According to PET-OMAD-S (machine-learned potential), ZnTe in #186 has a wavenumber of the lowest-lying optical phonon at the Brillouin zone centre (negative if imaginary) of 34.01 cm-1.
At the DFT-PBEsol level, Ca2TiSnO6 in P4mm (on the lattice of Pb2TiSnO6) shows a wavenumber of the lowest-lying optical phonon at the Brillouin zone centre (negative if imaginary) of -79.74 cm-1, a mean electronic dielectric constant ε_∞ of 4.885, a n_∞ (orientational average) of 2.210 and an optical anisotropy Δn (n_e − n_o) of -0.030.
According to PET-OMAD-S (machine-learned potential), In4BAsSb4 in #160 has a wavenumber of the lowest-lying optical phonon at the Brillouin zone centre (negative if imaginary) of 24.97 cm-1.
According to PET-MAD-S 1.6+D3(BJ) (machine-learned potential), wurtzite InP has a wavenumber of the lowest-lying optical phonon at the Brillouin zone centre (negative if imaginary) of 53.03 cm-1.
At the DFT (LDA) level, In4AsN3 in #215 (+2.25% uniaxial strain along [111]) shows a wavenumber of the lowest-lying optical phonon at the Brillouin zone centre (negative if imaginary) of 82.71 cm-1.
According to DFT (LDA), Pd2Ga in P-62m has a wavenumber of the lowest-lying optical phonon at the Brillouin zone centre (negative if imaginary) of 75.55 cm-1.
According to vdW-DF-C09, In2GaPAs2 in #44 (+1.5% biaxial strain in the (100) plane) has a wavenumber of the lowest-lying optical phonon at the Brillouin zone centre (negative if imaginary) of 49.04 cm-1.
At the DFT (LDA) level, a 2D sheet of SnCdSSe (-0.8% biaxial strain in its plane) shows a wavenumber of the lowest-lying optical phonon at the Brillouin zone centre (negative if imaginary) of 56.18 cm-1.
At the PBE+D3(BJ) level, HfZrS2Se2 in #164 shows a wavenumber of the lowest-lying optical phonon at the Brillouin zone centre (negative if imaginary) of 26.43 cm-1.
At the DFT-PBEsol level, LiNbS3 in #161 shows a wavenumber of the lowest-lying optical phonon at the Brillouin zone centre (negative if imaginary) of 36.16 cm-1.
According to MACE-MPA-0 (machine-learned potential), Ni7Pd in #225 has a wavenumber of the lowest-lying optical phonon at the Brillouin zone centre (negative if imaginary) of 114.9 cm-1.
According to DFT-r2SCAN, BaLiAgGeSe4 in #82 (+1% uniaxial strain along [001]) has a wavenumber of the lowest-lying optical phonon at the Brillouin zone centre (negative if imaginary) of 37.26 cm-1.